| compound | system | theory | remark | quadrupole coupling C_Q of ¹⁷O [MHz] | field-gradient asymmetry η |
|---|---|---|---|---|---|
| a-InGaZnO4 at a low density of 5.53 g/cm³ | O atom (neighbours Ga at 1.85 Å (which has 4 O), Zn at 1.96 Å (4 O), In at 2.18 Å (5 O), Ga at 2.34 Å (4 O); 2.41 Å from the defect) at an O vacancy holding one H (charge +1; as H on metal; the missing O was bonded to 1 In, 1 Ga and 2 Zn; nearest metals Ga at 1.9 Å, Zn at 2.0 Å, In at 2.3 Å, Zn at 2.6 Å and Ga at 3.5 Å) | DFT (r2SCAN) | such values missed their lab check; a learned potential made the glass | -3.35 | 0.40 |